Calculated properties

GGA-PBEsol gives In on the Mo site (site 1 of 2) in δ3-molybdenum mononitride (site fraction 1/16) (remark: doubtful: it includes the strain energy of another functional's geometry) a substitution energy of 4.11 eV.

SevenNet-0 (machine-learned potential) gives substitutional P in a sheet of carbon (C) (site fraction 1/54) a substitution energy of 1.87 eV.

LDA gives Ga on the Pb site in TiPb2S6 in P-3m1, no. 164 (site fraction 1/8) (remark: doubtful: it includes the strain energy of another functional's geometry) a substitution energy of -0.95 eV.

LDA gives Nb substituting for Mo in Li2HfMoO6 in R3 (1 in 4) (remark: doubtful: it includes the strain energy of another functional's geometry) a substitution energy of -0.34 eV.

PET-MAD-S 1.6 (machine-learned potential) predicts that S substituting for As (site 4 of 4) in GaAlAs2 in P1 (1 in 16) has a substitution energy of -0.45 eV.

PET-MAD-S 1.6 (machine-learned potential) gives S substituting for Sb in In2PSb in R3m (1 in 7) a substitution energy of -0.88 eV.

GGA-PBEsol gives In on the Zn site (site 5 of 7) in Zn7S4Se2Te in R3m, no. 160 (site fraction 1/21) a substitution energy of 1.69 eV.

GGA-PBE predicts that Nb on the Ti site (site 2 of 3) in ZrTi3Si4 in Pm, no. 6 (site fraction 1/12) has a substitution energy of 0.26 eV.

GGA-PBEsol predicts that Hg on the Na site in rocksalt sodium fluoride in Fm-3m, no. 225 (site fraction 1/16) has a substitution energy of 4.60 eV.

GGA-PBEsol predicts that Zn substituting for Al in AlB2 in P6/mmm (1 in 18) has a substitution energy of 0.90 eV.

RPBE predicts that P substituting for Si (site 1 of 2) in 4H-SiC in P63mc (1 in 16) has a substitution energy of 2.14 eV.

PBE+D3(BJ) predicts that Sb on the S site (next to 3 Re) in SnReS4 in P-6m2, no. 187 (site fraction 1/16) has a substitution energy of 0.32 eV.

r²SCAN gives Te on the Sb site in In2AlAs2Sb in P3m1, no. 156 ((0001) biaxial strain ε∥ = -1.6% (ordered-cell indexing), 1 of 4 sublattice sites) (remark: doubtful: it includes the strain energy of another functional's geometry) a substitution energy of 0.10 eV.

r²SCAN predicts that Si on the In site in HgInGaTe4 in I-4, no. 82 (site fraction 1/5) (remark: doubtful) has a substitution energy of 1.78 eV.

r²SCAN predicts that Nb on the Ta site in TaSiC2 in P3m1, no. 156 (site fraction 1/9) has a substitution energy of 0.12 eV.

SevenNet-l3i5 (machine-learned potential) predicts that Zn on the Al site in LaYAlGaO6 in R3, no. 146 (site fraction 1/4) has a substitution energy of 5.46 eV.